DFT results

Compound, Symmetry, Case, Theory, Result
Ca2RuCoSn4, Amm2, +0.5% equibiaxial strain in (001), r²SCAN, maximum distance from Ru to its first-shell neighbors 3.253 Å; (001) out-of-plane strain -0.359 %
MoRu5, Cmmm, -2% equibiaxial strain in (001), r²SCAN, maximum distance from Ru to its first-shell neighbors 2.723 Å; (001) out-of-plane strain 2.255 %
ruthenium tetroxide (RuO4), C2/c, -2% equibiaxial strain in (100), r²SCAN+D3(BJ), maximum distance from Ru to its first-shell neighbors 1.688 Å; (100) out-of-plane strain 1.149 %
Eu2Co3RuSi4, C222, +2% uniaxial deformation along [010], PBEsol, maximum distance from Ru to its first-shell neighbors 2.323 Å; mean transverse normal strain -0.450 %